Computed values

Crystal & Symmetry & Functional & Average volume per atom [Å^3/atom] \\
\hline
Nb2Mo3O14 & Imm2 & r2SCAN+rVV10 & 13.2 \\
HfTi2N3 & P63/mmc & r2SCAN & 10.2 \\
SrLaSc3RuSn2 & P4/mmm & r2SCAN & 26.8 \\
CuMg2GaW4O16 & P2/c & HSE06 & 10.9 \\
LaO (lanthanum oxide) & No. 164 & r2SCAN+rVV10 & 23.3 \\
KMg$_4$P$_3$ (potassium magnesium phosphide) & No. 166 & r2SCAN & 23.2 \\
BaSrZnTeO6 & F-43m & r2SCAN+rVV10 & 12.9 \\
CsCl-type RuSi & - & r2SCAN & 12.4 \\
NiTi$_{17}$N$_{18}$ (nickel titanium nitride) & No. 123 & r2SCAN & 9.4 \\
ScFe2Rh4Hg2H & I4/mmm & r2SCAN & 14.6 \\
LuZrBe$_2$Si$_2$ (lutetium zirconium beryllium silicide) & No. 164 & r2SCAN & 15.3 \\
ZnInGaO$_4$ (zinc indium gallium oxide) & No. 10 & HSE06 & 11.7 \\